Simulation summary

RbSeO₄F (space group P1̄) by DFT-PBEsol => heat of formation -0.92 eV/atom
Ga₆PSb₃As₂ (space group C2) by DFT (r2SCAN) => heat of formation -0.31 eV/atom
ordered Tl₂Cd₀.₅Hg₀.₅Se₂ (space group P2/m) by N12 => heat of formation -0.23 eV/atom
nickel palladium platinum germanide (NiPdPt₆Ge₄) (space group Pm) by DFT (LDA) (remark: doubtful: it includes the strain energy of another functional's geometry) => heat of formation -0.36 eV/atom
ordered In₂Te₀.₂₅Se₀.₂₅S₀.₅ (space group Cm) by PBEsol+D3(BJ) (remark: doubtful: it includes the strain energy of another functional's geometry) => heat of formation -0.24 eV/atom
calcium chromium oxide (CaCr₂O₆) (space group C2/m) by DFT-PBEsol => heat of formation -2.19 eV/atom
SrPd₂Ga₃ intermetallic (space group P6/mmm) by SevenNet-0 (machine-learned potential) => heat of formation -0.66 eV/atom
ordered Hf₀.₇₅Zr₀.₂₅Se₀.₂₅Te₁.₇₅ (space group Cm) by r2SCAN+D3(BJ) => heat of formation -1.07 eV/atom
Ta4Pt (space group I4/m) by TM (remark: doubtful: it includes the strain energy of another functional's geometry) => heat of formation -0.25 eV/atom
Zr2CoGa (space group P21/m) by hybrid DFT (HSE06) (remark: doubtful: it includes the strain energy of another functional's geometry) => heat of formation -0.34 eV/atom
ordered W₀.₂Mo₀.₈SSe (space group Cm) by rev-vdW-DF2 => heat of formation -0.84 eV/atom
ordered LaAl₂Sn₁.₅Si₀.₅ (space group Amm2) by hybrid DFT (HSE06) => heat of formation -0.28 eV/atom
hafnium vanadium telluride (Hf₂VTe₆) (space group C2/m), freestanding sheet, 1 layer by PET-OMat-S (machine-learned potential) (remark: doubtful: it includes the strain energy of another functional's geometry) => heat of formation -0.64 eV/atom
Ba₃Au₄In₂ intermetallic (space group C2/m) by DFT-PBEsol => heat of formation -0.63 eV/atom
hafnium tin platinum selenide (HfSn₂PtSe₈) (space group Cm) by r2SCAN+rVV10 (remark: doubtful: it includes the strain energy of another functional's geometry) => heat of formation -0.70 eV/atom
Ga₅N₃Se₃ (space group Pmm2) by PET-OMAD-S (machine-learned potential) => heat of formation -0.43 eV/atom
Ir₂AuZn₃ intermetallic (space group P4/mmm) by PET-MAD-S 1.6 (machine-learned potential) => heat of formation -0.24 eV/atom
AlNi₃Te₄Br₄ (space group P1) by r2SCAN+D3(BJ) (remark: doubtful: it includes the strain energy of another functional's geometry) => heat of formation -0.50 eV/atom
MnFe3 (space group P63/mmc) by DFT (r2SCAN) => heat of formation 0.16 eV/atom
zirconium platinum silicide (ZrPtSi) (space group P6₃mc) by DFT-PBEsol => heat of formation -1.11 eV/atom
ordered Hf₀.₂Ti₀.₈C (space group C2/m) by r2SCAN+SOC (remark: doubtful: it includes the strain energy of another functional's geometry) => heat of formation -1.03 eV/atom
uranium copper germanide (UCuGe) (space group P6̄m2) by optPBE-vdW (remark: doubtful: it includes the strain energy of another functional's geometry) => heat of formation -0.09 eV/atom
Pb5STe3Se (space group Imm2) by DFT (r2SCAN) => heat of formation -0.54 eV/atom
Pt₄ZnAu₃ intermetallic (space group Fmm2) by DFT-PBEsol => heat of formation -0.08 eV/atom